DFT results

Formula & Symmetry & System & Theory & Remark & Transverse wave speed c$_T$ in a polycrystalline solid [km s⁻¹] & Debye temperature from elastic constants [K] \\
\hline
LaLuO3 & Imma & - & DFT-PBEsol & - & 2.834 & 386.3 \\
YAgTe$_2$ & C2/m, monoclinic & - & DFT-r2SCAN & - & 1.698 & 179.1 \\
LaRuMnSi$_2$ & I$\bar{4}$m2, tetragonal & - & DFT (LDA) & doubtful & 2.990 & 389.9 \\
MgLaZn2In & F222 & F222 order & MACE-MPA-0 (machine-learned potential) & - & 2.365 & 275.5 \\
Mn$_3$Fe$_2$Pd & P3m1, trigonal & - & DFT-r2SCAN & not the ground state & 2.294 & 316.1 \\
YScGe$_2$O$_7$ & C2, monoclinic & - & DFT-PBEsol & - & 3.012 & 428.7 \\
NaSb$_3$O$_4$Br$_2$ & Amm2, orthorhombic & - & DFT-PBEsol & - & 2.237 & 284.3 \\
CsRbMgH$_4$ & Cmcm, orthorhombic & - & DFT-PBEsol & - & 2.041 & 256.5 \\